Simulation summary

r²SCAN+rVV10 gives ordered YHg0.5Zn1.5 [P6/mmm] a calculated electronic band gap of 0.00 eV.